Simulation summary

crystal & space group & theory & net spin moment [Bohr magnetons per atom] \\
\hline
rhombohedral CoSnF$_6$ & R$\bar{3}$, No. 148 & r2SCAN & 0.4 \\